First-principles data

At the PBEsol ΔSCF on r2SCAN+rVV10 geometries level, a surface Zn atom (bonded to 3 O, and to N of the adsorbate; 1.4 Å below the adsorbate-free surface's top heavy atom) beside intact adsorbed pyridine on hydroxylated (0001) surface of wurtzite ZnO with 5.6 bridging OH groups per nm² (areal coverage of 0.92 per square nanometer) (remark: the slab has an unscreened polarization field; the slab's own field lowers the top's lines by roughly 0.2 eV against the substrate's; its calibration, in a metal, may not carry over; a bond of the surface opens) shows a core-level Zn 2p3/2 binding energy (from the vacuum level of the adsorbate-free surface, calibrated to one measured line) of 1024.36 eV.